Formula  Symmetry  Case  Theory  Result  measured
chalcopyrite ZnGeP2  #122  biaxial ε∥ = -1%, (110) plane  HSE06 hybrid DFT  unit-cell edge length a 5.458 Å; cell parameter along the c axis 10.63 Å; ρ 4.194 g/cm^3; avg. NN distance rNN 2.327 Å; distance from germanium to the closest atom in its first coordination shell 2.315 Å; longest Ge bond length in the first coordination shell 2.324 Å  unstrained ZnGeP2 (chalcopyrite, I-42d): a = 5.46, c = 10.76 Å, density 4.17 g/cm³
Au2CdGeTe4  #38  -  r2SCAN meta-GGA  unit-cell edge length a 4.613 Å; lattice parameter b 8.954 Å; cell parameter along the c axis 12.32 Å; ρ 7.112 g/cm^3; avg. NN distance rNN 2.699 Å  -